Computed values

Formula  Space group  Functional  Remark  Result
Nb₃TaP₄  C2  DFT-PBEsol  -  ρ 7.800 g cm⁻³; average nearest-neighbor distance ⟨d_NN⟩ 2.515 Å; a-axis length 4.693 Å; cell length b 11.28 Å; c-axis length 4.693 Å; cell angle beta (conventional cell) 90.08 degrees
In3Ga3Al4Sb10  Pm  DFT-PBEsol  -  ρ 5.101 g cm⁻³; average nearest-neighbor distance ⟨d_NN⟩ 2.680 Å; a-axis length 7.655 Å; cell length b 4.438 Å; c-axis length 18.19 Å; cell angle beta (conventional cell) 98.08 degrees
RuMo  Pm3̄m  DFT-PBE  -  ρ 10.87 g cm⁻³; average nearest-neighbor distance ⟨d_NN⟩ 2.694 Å; average bond length from Mo to its 8 closest atoms 2.694 Å; average bond length from Ru to its 8 closest atoms 2.694 Å
GeSc₂SeTe₂S  Imm2  DFT-PBEsol  -  ρ 5.046 g cm⁻³; average nearest-neighbor distance ⟨d_NN⟩ 2.712 Å; a-axis length 5.523 Å; cell length b 5.536 Å; c-axis length 11.38 Å; average bond length from Te to its 4 closest atoms 2.806 Å
VMnCr₄O₈  F4̄3m  DFT-PBEsol  not the ground state  ρ 5.008 g cm⁻³; average nearest-neighbor distance ⟨d_NN⟩ 1.975 Å; a-axis length 8.369 Å; average bond length from Mn to its 4 closest atoms 2.001 Å
In3Al2GaN6  P31m  DFT-PBE  -  ρ 5.673 g cm⁻³; average nearest-neighbor distance ⟨d_NN⟩ 1.976 Å; a-axis length 5.815 Å; c-axis length 5.519 Å; average bond length from Ga to its 4 closest atoms 2.045 Å; average bond length from Al to its 4 closest atoms 1.961 Å
IrCoSi₂  Pmn2₁  DFT-PBEsol  -  ρ 10.07 g cm⁻³; average nearest-neighbor distance ⟨d_NN⟩ 2.310 Å; a-axis length 3.019 Å; cell length b 5.426 Å; c-axis length 6.190 Å; average bond length from Ir to its 6 closest atoms 2.409 Å
LiCo3Fe3Si3Ge  R3m  DFT-PBE  -  ρ 6.474 g cm⁻³; average nearest-neighbor distance ⟨d_NN⟩ 2.370 Å; a-axis length 4.905 Å; c-axis length 18.77 Å; average bond length from Ge to its 6 closest atoms 2.416 Å; average bond length from Si to its 6 closest atoms 2.414 Å
Si₄SnGe₃  Fmm2  DFT-PBE  -  ρ 4.000 g cm⁻³; average nearest-neighbor distance ⟨d_NN⟩ 2.441 Å; a-axis length 8.060 Å; cell length b 8.092 Å; c-axis length 11.43 Å; average bond length from Ge to its 4 closest atoms 2.479 Å
Cu3Au-type Au₃Pd  -  DFT-PBE  -  ρ 16.81 g cm⁻³; average nearest-neighbor distance ⟨d_NN⟩ 2.899 Å; a-axis length 4.099 Å; average bond length from Pd to its 12 closest atoms 2.899 Å; average bond length from Au to its 12 closest atoms 2.899 Å
WK₂Br₃Cl₃  Fmm2  DFT-PBE  -  ρ 3.692 g cm⁻³; average nearest-neighbor distance ⟨d_NN⟩ 2.706 Å; a-axis length 10.04 Å; cell length b 10.51 Å; c-axis length 10.36 Å; mean nearest-neighbor distance d_NN(Cl) 2.375 Å
MoCrCa₂O₈  I4̄m2  DFT-r2SCAN  doubtful  ρ 3.425 g cm⁻³; average nearest-neighbor distance ⟨d_NN⟩ 1.823 Å; a-axis length 7.318 Å; c-axis length 6.447 Å; average bond length from Cr to its 4 closest atoms 1.656 Å; average bond length from Mo to its 4 closest atoms 1.767 Å
Al₃In₂YSc₃N₉  P31m  DFT-PBEsol  -  ρ 5.601 g cm⁻³; average nearest-neighbor distance ⟨d_NN⟩ 2.152 Å; a-axis length 5.421 Å; c-axis length 7.694 Å; average bond length from In to its 6 closest atoms 2.311 Å; average bond length from Y to its 6 closest atoms 2.334 Å
SnSi₄  C2  DFT-PBEsol  -  ρ 3.416 g cm⁻³; average nearest-neighbor distance ⟨d_NN⟩ 2.399 Å; a-axis length 12.58 Å; cell length b 5.651 Å; c-axis length 8.898 Å; cell angle beta (conventional cell) 134.8 degrees
L12 PtPd₃  Pm3̄m  DFT-PBE  -  ρ 13.94 g cm⁻³; average nearest-neighbor distance ⟨d_NN⟩ 2.788 Å; a-axis length 3.943 Å; average bond length from Pd to its 12 closest atoms 2.788 Å; average bond length from Pt to its 12 closest atoms 2.788 Å
Pb4TeS2Se  Pmmm  DFT-r2SCAN  -  ρ 7.717 g cm⁻³; average nearest-neighbor distance ⟨d_NN⟩ 3.057 Å; a-axis length 4.369 Å; cell length b 6.196 Å; c-axis length 8.740 Å; average bond length from S to its 6 closest atoms 3.093 Å